Crystal; Symmetry; Case; Method; Remark; Density of electronic states g(E) within roughly 0.2 eV on either side of the Fermi level [states/eV per atom]
Ta3Nb2W5; P2/m; -; DFT-PBEsol; doubtful; 0.645
MgZr3N4; I4/mmm; -; DFT-HSE06; -; 0.186
trigonal SrCaAu2Ga2; P-3m1; (11-20) surface, t_film = 9.1 Å; DFT-PBEsol; -; 0.556
orthorhombic HfPd8Al2; Immm; (001) surface, t_film = 18.2 Å; DFT-r2SCAN; -; 0.299
Sc3Rh2Al; P4/mmm; (110) surface, 9.1 Å film; HISS; doubtful; 0.518
trigonal BaCuO2 (barium cuprate); P3_121; (10-10) surface, t_film = 11.4 Å; DFT-PBEsol; -; 0.559
tetragonal InBi (indium monobismuthide); I4/m; -; DFT-r2SCAN; -; 0.505
rhombohedral Mg4PdZn2; R-3m; (0001) surface, t_film = 21.6 Å; DFT-PBEsol; -; 0.362